Simulation summary

formula	space group	case	functional	result
monoclinic CaSbO<sub>2</sub>Cl	P2<sub>1</sub>/m	-2% biaxial strain in the (001) plane	PBEsol	lowest optical phonon at the zone centre (negative if imaginary) 90.48 cm⁻¹; mean electronic relative permittivity 4.110; long-wavelength refractive index (mean over directions) 2.027
tetragonal Fe<sub>2</sub>CoGe	P4/mmm	-1% biaxial strain in the (100) plane	PBEsol+SOC	density of states within about 0.2 eV of the Fermi level 0.974 states/eV per atom; largest spin moment on one atom 2.351 μB; largest orbital moment on one atom, in size 0.057 μB